Computed values

niobium nitride NbN [P6̄m2, hexagonal], Ti atom occupying a Nb lattice site (Ti_Nb)
functional: PBEsol on r2SCAN geometries
remark: not checked against measurements
Ti impurity formation energy, referenced to bulk Ti and bulk Nb: -0.64 eV

RuTi [Pm-3m], Cl trapped at a vacancy of Ru, Cl next to 4 Ti and 1 Ru, including the vacancy's formation, Cl taken from HCl with release of H2, removed Ru referred to the pure element
functional: r2SCAN+rVV10 on rescaled r2SCAN geometries
remark: not checked against measurements
dissolution energy neglecting zero-point vibrations: 4.19 eV
solution energy E_sol with r²SCAN ZPE: 4.19 eV

iridium silicide IrSi [Pnma, orthorhombic], interstitial Ru atom (Ruᵢ)
functional: optB86b-vdW on r2SCAN geometries
remark: not checked against measurements
solution energy of Ru relative to bulk Ru: 2.07 eV

CuAl2 [I4/mcm], Os on Cu's site
functional: RPBE on r2SCAN geometries
remark: not checked against measurements
Os impurity formation energy, referenced to bulk Os and bulk Cu: -0.43 eV

non-crystalline HfAl₂O₅, one triplet O2 molecule, energetically preferred site in one glass model, centered 2.04 Å from the nearest atom of the unperturbed network, closest approach O–O at 2.21 Å
functional: r2SCAN on r2SCAN+rVV10 geometries
remark: not checked against measurements; a learned potential made the glass; bonds of the glass change; the search can miss sites where the gas takes an electron or reacts; the gas is partly an ion, which semilocal DFT favours; some of the gas's spin passes to the glass
solution energy E_sol (gas-phase reference, negative = bound): 1.88 eV

tantalum boride TaB₂ [P6/mmm, hexagonal], interstitial W atom (Wᵢ)
functional: PBEsol on r2SCAN geometries
remark: not checked against measurements; it pushes an atom of B off its site
solution energy of W relative to bulk W: 10.43 eV

molybdenum phosphide MoP [P6̄m2, hexagonal], interstitial Pt atom (Ptᵢ)
functional: DFT (r2SCAN)
remark: not checked against measurements
solution energy of Pt relative to bulk Pt: 5.52 eV

Ti [P6₃/mmc, hexagonal], interstitial Ru atom (Ruᵢ)
functional: optB86b-vdW on r2SCAN geometries
remark: not checked against measurements
solution energy of Ru relative to bulk Ru: 0.89 eV

NbSi2 [P6222], P trapped at a vacancy of Si, P next to 5 Nb and 7 Si, including the vacancy's formation, P taken from PH3 with release of H2, removed Si referred to the pure element
functional: r2SCAN+rVV10 on rescaled r2SCAN geometries
remark: not checked against measurements
dissolution energy neglecting zero-point vibrations: -0.29 eV
solution energy E_sol with r²SCAN ZPE: -0.48 eV

hafnium carbide HfC [Fm3̄m, cubic], interstitial Cr atom (Crᵢ)
functional: RPBE on r2SCAN geometries
remark: not checked against measurements
solution energy of Cr relative to bulk Cr: 6.69 eV

single interstitial Mg atom in a-Ru₇₀Ta₃₀, inserted into the largest voids, then relaxed, average over sites
functional: RPBE on r2SCAN geometries
remark: not checked against measurements; a learned potential made the glass
solution energy relative to bulk Mg: 0.63 eV

NbB2 [P6/mmm], Au on B's site
functional: optB86b-vdW on r2SCAN geometries
remark: not checked against measurements
Au impurity formation energy, referenced to bulk Au and bulk B: 4.25 eV

Ni3Si [Pm-3m], interstitial V
functional: optB86b-vdW on r2SCAN geometries
remark: not checked against measurements; it pushes an atom of Ni off its site
solution energy of V relative to bulk V: 3.67 eV

molybdenum silicide Mo₃Si [Pm3̄n, cubic], Fe atom occupying a Mo lattice site (Fe_Mo)
functional: DFT (r2SCAN)
remark: not checked against measurements
Fe impurity formation energy, referenced to bulk Fe and bulk Mo: 1.07 eV

TiSi [Pnma], Au on Si's site
functional: optB86b-vdW on r2SCAN geometries
remark: not checked against measurements
Au impurity formation energy, referenced to bulk Au and bulk Si: 1.50 eV

TiC [Fm-3m], Fe on C's site
functional: DFT (r2SCAN)
remark: not checked against measurements
Fe impurity formation energy, referenced to bulk Fe and diamond: 5.08 eV